Computed values

| compound | space group | case | functional | remark | isotropic ⁷³Ge hyperfine coupling a [MHz] | axial ⁷³Ge hyperfine coupling b (A∥ = a + 2b) [MHz] |
|---|---|---|---|---|---|---|
| alpha-Ge | - | B–vacancy pair (B_Ge–Va_Ge), at the measured lattice, charge 0, spin 1/2, about Cs symmetry, nucleus: Ge with 3 Ge at 2.45 to 2.47 Å, with the most spin | r2SCAN on HSE06 geometries | sensitive to the k-mesh; rough, as it's sensitive to the k-mesh; the isotropic part lacks core polarization | -168 | -19.3 |
| α-quartz GeO2 | P3121 | B on Ge's site, charge 0, spin 1/2, about C1 symmetry, nucleus: Ge with 4 O at 1.73 to 1.78 Å, 1.78 Å from the atom with the most spin | DFT-HSE06 | the isotropic part lacks core polarization | 23.9 | 0.47 |
| zinc-blende Si₀.₅Ge₀.₅ | - | P–vacancy complex (P_Ge–Va_Si), an ordered alloy, charge 0, spin 1/2, about Cs symmetry, nucleus: Ge with 4 Si at 2.40 to 2.41 Å, 3.99 Å from the atom with the most spin, mean of 2 alike | r2SCAN on HSE06 geometries | the isotropic part lacks core polarization | -11.5 | -2.29 |